Calculations on a Si dangling-bond site (neighbours: two C, one O) near the SiO2-on-3C-SiC(001) interface (0.8 Å into the 3C-SiC from interface 1, total charge 0, reaction: Si• + H2O → Si-OH + H) with r2SCAN + harmonic transition-state theory (remark: one path at one site in one model; the bonds that change differ from those named; a higher saddle may be missing; more than one step, with one saddle converged; the products have a lower arrangement; only H's modes are counted; no tunnelling; not checked against measurements) yield a k_r,H/k_r,D at 125 °C of 1.4 and a k_r,H/k_r,D at 400 °C of 1.4.
With r2SCAN + harmonic transition-state theory, we obtain for an N vacancy near the interface of pseudomorphic Al0.5Ga0.5N on GaN(0001) (1.0 Å into the Al0.5Ga0.5N from interface 1, the Ga face, (0001), of GaN against Al0.5Ga0.5N, total charge +2, reaction: H in the N vacancy → the vacancy + H on a nearby anion) (remark: one path at one site in one model; the products have a lower arrangement; only H's modes are counted; no tunnelling; not checked against measurements) a k_r,H/k_r,D at 125 °C of 3.9 and a k_r,H/k_r,D at 400 °C of 2.3.
Calculations on a Ge dangling bond back-bonded to three Ge atoms near the GeO2/Ge(111) interface (1.0 Å into the Ge from interface 1, total charge 0, reaction: Ge• + H2 → Ge-H + H) with r2SCAN + harmonic transition-state theory (remark: one path at one site in one model; the released atom ends up bonded, not free; may include a change elsewhere in the stack; only H's modes are counted; no tunnelling; not checked against measurements) yield a k_r,H/k_r,D at 125 °C of 3.0 and a k_r,H/k_r,D at 400 °C of 2.0.
With r2SCAN + harmonic transition-state theory, we obtain for an O vacancy near the interface of SiO2 on Ge(001) (0.5 Å into the amorphous SiO2 from interface 1, total charge 0, reaction: Si-Ge + H2 → Si-H + H-Ge) (remark: one path at one site in one model; an end point may not be fully relaxed; may include a change elsewhere in the stack; more than one step, with one saddle converged; only H's modes are counted; no tunnelling; not checked against measurements) a k_r,H/k_r,D at 125 °C of 1.6 and a k_r,H/k_r,D at 400 °C of 1.4.
With r2SCAN + harmonic transition-state theory, we obtain for a regular As-As bond near the interface of Al2O3 on As-terminated GaAs(001) (1.5 Å into the GaAs from interface 2, the lower As-terminated (001) face of GaAs against Al2O3, total charge +1, reaction: among the atoms of As-H-As, a step that breaks As-H, As-As and O-Al and forms As-As, As-Al and O-H) (remark: one path at one site in one model; a more direct path may be much lower; an end point may not be fully relaxed; more than one step, with one saddle converged; the products have a lower arrangement; only H's modes are counted; no tunnelling; not checked against measurements) a k_r,H/k_r,D at 125 °C of 4.4 and a k_r,H/k_r,D at 400 °C of 2.5.
Calculations on V_O near the a-SiO2/β-Ga2O3(-201) interface (5.1 Å into the amorphous SiO2 from interface 1, total charge 0, reaction: Si-Si + H2O → Si-OH + H-Si) with r2SCAN + harmonic transition-state theory (remark: one path at one site in one model; an end point may not be fully relaxed; the path dips below its end; only H's modes are counted, with one too many at the saddle; no tunnelling; not checked against measurements) yield a k_r,H/k_r,D at 125 °C of 1.2 and a k_r,H/k_r,D at 400 °C of 1.1.
With r2SCAN + harmonic transition-state theory, we obtain for a near-interface Si dangling bond with three O back-bonds at SiO2/Si(001) (3.1 Å into the amorphous SiO2 from interface 1, total charge 0, reaction: Si• + H2O → Si-OH + H) (remark: one path at one site in one model; the bonds that change differ from those named; the released atom ends up bonded, not free; only H's modes are counted; no tunnelling; not checked against measurements) a k_r,H/k_r,D at 125 °C of 3.4 and a k_r,H/k_r,D at 400 °C of 2.1.